First-principles data

Ca3NiC6 [P63/m] / r2SCAN meta-GGA / energy of formation: -0.18 eV/atom
divanadium hydride (V2H) [P-4m2, no. 115] / r2SCAN meta-GGA / energy of formation: -0.15 eV/atom
TlIrO3 [R-3] / vdW-DF3-opt2 / energy of formation: -0.85 eV/atom
Sc5Pt4Si6 [Immm] / r2SCAN meta-GGA / energy of formation: -1.16 eV/atom
Bi1 Br2 K1 Sr1 [P4/nmm, no. 129] / r2SCAN+rVV10 / energy of formation: -1.70 eV/atom
MnP-type PdGe [Pnma] / DFT (PBEsol) / energy of formation: -0.51 eV/atom
Hf2 N1 Nb1 P2 [R3m, no. 160] / r2SCAN meta-GGA / energy of formation: -1.42 eV/atom
Cu2 Se1 Te1 [P4mm, no. 99] / DFT (PBEsol) / energy of formation: -0.08 eV/atom
F6 K2 Po1 [P-31m, no. 162] / DFT (PBEsol) / energy of formation: -2.54 eV/atom
RbKAu [Pnma] / r2SCAN meta-GGA / energy of formation: -0.20 eV/atom
In1 N1 Sr3 [Pm-3m, no. 221] / r2SCAN meta-GGA / energy of formation: -0.60 eV/atom
NHF6 [R3m] / r2SCAN+rVV10 / energy of formation: -0.72 eV/atom
Hg1 Mg3 Pd2 [P4/mmm, no. 123] / r2SCAN meta-GGA / energy of formation: -0.56 eV/atom
elpasolite dipotassium sodium hexafluoroaluminate / r2SCAN meta-GGA / energy of formation: -3.47 eV/atom
magnesium scandium selenide spinel / r2SCAN meta-GGA / energy of formation: -1.83 eV/atom
Rb2(N3)Br [R-3m] / r2SCAN meta-GGA / energy of formation: -0.76 eV/atom